Computed values

Q: What does r2SCAN give for YNiIn6 in P4/mmm?
A: The wavelength of the dip in reflectivity is 740 nm and the reflectance R(λ_dip) is 60 %.

Q: What does HSE06 give for high boracite (Mg₃B₇O₁₃Cl)?
A: The calculated direct gap E_g^dir is 7.98 eV and the calculated band gap including spin-orbit coupling is 7.98 eV.

Task: estimate the r2SCAN result for Mg₅AgGa₄ in P4/mmm (remark: metallic, and in good metals electrons carry most of the heat).
Answer: B/G ratio 4.87, longitudinal sound velocity v_L 3.98 km s⁻¹, v_t 1.60 km s⁻¹, average elastic wave velocity v_m 1.81 km s⁻¹, Debye temperature (Θ_D) 203 K and minimal lattice thermal conductivity (k_min) 0.57 W/(m·K)

Task: estimate the HSE06 result for FrCeS₂ in P6₃/mmc.
Answer: calculated band-gap energy 2.86 eV

Q: What does r2SCAN give for ScRh2Si in I4/mmm?
A: The d_NN(Rh–Si) is 2.66 angstrom and the d_NN(Sc–Rh) is 2.66 angstrom.

Q: What does r2SCAN+rVV10 give for BaBi₅ in Immm?
A: The interband imaginary permittivity ε″ at 3 eV is 10 and the interband imaginary permittivity ε″ at 5 eV is 5.0.

Task: estimate the r2SCAN result for Y6Ir2O in P21/c.
Answer: atomic volume 23.6 Å3/atom

Q: What does HSE06 give for CaZnCl₄ in I4₁/a?
A: The calculated band-gap energy is 5.96 eV.

Q: What does r2SCAN give for Y4MgIn2 in R-3m?
A: The yttrium 4d occupation number per atom is 2.1, the occupied Y 4d band center relative to the Fermi level is -1.49 eV, the indium 5s occupation number per atom is 1.2, the occupied In 5s band center relative to the Fermi level is -5.97 eV, the indium 5p occupation number per atom is 2.8 and the occupied In 5p band center relative to the Fermi level is -1.85 eV.

Task: estimate the r2SCAN result for Sr₃Cu₄Zn₂ in C2/m (remark: metallic, and in good metals electrons carry most of the heat).
Answer: B/G ratio 2.50, longitudinal sound velocity v_L 3.72 km s⁻¹, v_t 1.90 km s⁻¹, average elastic wave velocity v_m 2.13 km s⁻¹, Debye temperature (Θ_D) 222 K and minimal lattice thermal conductivity (k_min) 0.52 W/(m·K)

Task: estimate the r2SCAN shifted to the HSE06 gap result for YSc₃S₆ in P2₁/m.
Answer: calculated blueshift of the absorption onset from the bandgap 0.65 eV, direct absorption onset at α = 10 μm⁻¹ 3.09 eV, direct-transition absorption coefficient α(589 nm) 0.48 per μm and theoretical maximum power conversion efficiency of a 0.5 μm thick solar cell from direct absorption 13.8 %

Task: estimate the r2SCAN result for UAu2Sn in I4/mmm.
Answer: interband imaginary permittivity ε″ at 3 eV 11 and interband imaginary permittivity ε″ at 5 eV 7.1